compound; case; functional; remark; lowest segregation energy relative to an interstitial site in bulk CuAl2 (negative = favored) [eV]
interstitially dissolved O at the (101)[010] symmetric tilt boundary in θ-CuAl2; A = 0.92 nm² per solute; r²SCAN; "not checked against measurements; a lower structure of the clean boundary exists"; -0.54